ScTaIr2Sb2 in Pmn21 / PBEsol / ΔH_f -0.8 eV atom⁻¹
Ga2GeTe in R-3m / r2SCAN / ΔH_f 0.0 eV atom⁻¹
Pd6NbTa in P21/m, 2/2 SL / MACE-MPA-0 (machine-learned potential) / bulk modulus 191 GPa
BiCaSbO4 in C2/m, 2/2 SL / r2SCAN / onset energy of strong light absorption (abs. coeff. 10/μm) 3.647 eV / reflectance (589 nm) 16.25 % / n(589 nm) 2.351 / k at 589 nm 0.000 / n(193 nm) 2.139 / k at 193 nm 1.350
AlAu in P21/m / r2SCAN / Au–neighbour distance averaged over the 6 closest atoms 2.659 angstrom
InAlAu2Hf4 in P4/nmm, 2/2 SL / r2SCAN / density 13.45 g/cm³ / ⟨d_NN⟩ 2.978 angstrom / lattice parameter a 4.284 angstrom / length of lattice vector c 16.81 angstrom / Al–neighbour distance averaged over the 12 closest atoms 2.980 angstrom / In–neighbour distance averaged over the 12 closest atoms 3.041 angstrom
Ba2Au2GaSn in Pmc21, 1 + 1 superlattice / HSE06 / volume 28 Å^3/atom
NiCoMo2 in Pmm2 / r2SCAN / DOS within ~0.4 eV of E_F 0.817 states/eV per atom
CdZn2SeTe2 in C222 / Stillinger-Weber (force field) (remark: doubtful: it relaxed to a cell whose proportions differ from the given one's by over 8%) / VRH shear modulus G 12.20 GPa / Hill-averaged Young's modulus 34.45 GPa / VRH Poisson's ratio 0.412 / longitudinal wave velocity of the polycrystalline aggregate 3.647 km s⁻¹ / aggregate shear-wave velocity V_S 1.413 km s⁻¹ / Debye temperature from elastic constants 160.7 K
ZrNbGa in P4/nmm / SCAN / DOS within ~0.4 eV of E_F 0.783 states/eV per atom
Lu2SbAs in R-3m / AM05 / DOS within ~0.4 eV of E_F 0.173 states/eV per atom
dititanium carbide in P-3m1 / optB88-vdW (remark: doubtful: it includes the strain energy of another functional's geometry) / ΔH_f -0.7 eV atom⁻¹